At the HSE06 on r²SCAN geometries level, a Ga atom (bonded to 4 O; 3.45 Å from the defect) at an O vacancy (charge +2; the missing O was bonded to 2 In and 1 Ga; nearest metals Ga at 2.1 Å, In at 2.4 Å, In at 2.8 Å, Ga at 3.5 Å and In at 3.8 Å) in non-crystalline InGaZnO4 formed by cooling at 270 kelvin per picosecond (remark: such values missed their lab check; a learned potential made the glass; includes a lasting rearrangement of the glass) shows a ⁷¹Ga quadrupolar coupling constant C_Q of 20.7 MHz.